Simulation summary

crystal & space group & system & functional & remark & result \\
\hline
orthorhombic ZrNiB$_4$ & #65 & - & DFT (PBEsol) & - & resistivity ρ at 300 K 23.9 μΩ cm \\
monoclinic Mg$_2$Cd$_2$STe$_3$ & #8 & at 0.5 GPa & HSEsol & - & theoretical minimum direct energy gap 2.076 eV \\
Pb2Zn2SeSTe2 & Pm & on the lattice of Pb2Sn2SeSTe2 & hybrid DFT (HSE06) & doubtful: a control may not isolate what it is meant to, or may not be quite as described & wavenumber of the lowest-lying optical phonon at the Brillouin zone centre (negative if imaginary) 29.69 cm-1 \\
trigonal AgAu$_2$Cu$_9$ & #164 & - & DFT (r2SCAN) & without LO-TO splitting & ω$_{max}$(Γ) 224 cm-1 \\
tetragonal Zn$_3$SSe$_2$ & #119 & +2.4% biaxial strain in the (001) plane & B3LYP & - & theoretical band gap E$_g$ 2.73 eV \\
trigonal Ge$_3$Sn$_2$S$_5$Se$_5$ & #156 & - & rVV10 & - & bulk modulus B$_0$ 36 GPa \\
tetragonal CaSn$_2$Sb & #123 & -1.5% biaxial strain in the (001) plane & DFT (PBEsol) & without LO-TO splitting & ω$_{max}$(Γ) 191 cm-1 \\
tetragonal In$_2$PTe & #123 & - & DFT (PBEsol) & doubtful: the cell and its end members may not have kept one structure & ΔE$_{mix}$ vs. Fm$\bar{3}$m InTe and Fm$\bar{3}$m InP 117.1 meV atom⁻¹ \\
Ag2Zn2AlGaTe6 & P1 & at 3 GPa & hybrid DFT (HSE06) & - & theoretical band gap E$_g$ 1.31 eV \\
tetragonal germanium & #96 & +3% biaxial strain in the (001) plane & hybrid DFT (HSE06) & - & out-of-plane strain normal to (001) -1.698 % \\
Lu2InGe & Amm2 & - & AM05 & - & volume 23.1 Å^3/atom \\
triclinic CaZn$_2$Al$_2$Se$_6$ & #1 & - & r2SCAN+D3(BJ) & - & electron band mass 0.25 mₑ \\